According to DD-PBE0 on HSE06 geometries, a defect pair of tungsten replacing hafnium and gallium replacing hafnium in ordered Hf₀.₅Zr₀.₅O₂ (space group Pc) (polar orthorhombic phase, Hf and Zr in alternate (001) planes, charge 0, spin 1/2, about C1 symmetry, nucleus: Hf with 7 O at 2.02 to 2.27 Å, 3.77 Å from the atom with the most spin) has a spin density integrated over the atom's Voronoi cell of 0.003 electrons.